First-principles data

## ReMoS3Te (P3m1), at 6 GPa
LDA results
volume: 16.7 Å³/atom

## MgSiSb2 (I-42d)
HSE06 results
volume: 30.0 Å³/atom

## Ag1 In1 S3 Zn1 (Cm)
SevenNet-0+D3(BJ) (machine-learned potential) results
volume: 22.6 Å³/atom

## Pt4Si3Ge (Pm), -1% uniaxial strain along [001]
HISS+SOC results
volume: 15.0 Å³/atom